DFT results

oxygen interstitial (O_i) in the vicinity of the SiO₂–4H-SiC(11-20) interface, amorphous SiO₂ layer, 0.8 Å away from interface 1, bonded to 2 silicon atom(s) when the charge is +1 and 2 when it is -2; r2SCAN meta-GGA (remark: one site in one model; its rebonding leaves an atom further out short of a bond; the defect moves or rebonds away from this site; not converged with the cell's size; its depth differs with its charge; the same calculation in HSE06 missed its lab check); ε(-1/-2) − E_VBM, 4H-SiC 1.28 eV